First-principles data

Ga2BaAs2 (space group R-3m)
functional: DFT-PBE
net magnetic moment: 0.0 μB/atom

Sn2Ti2Th2O3 (space group I4/mmm)
functional: DFT-r2SCAN
net magnetic moment: 0.0 μB/atom

BeMnF4 (space group Cmcm)
functional: DFT-r2SCAN
net magnetic moment: 0.0 μB/atom

LiHCO3·H2O (space group Pc)
functional: r²SCAN+rVV10
net magnetic moment: 0.0 μB/atom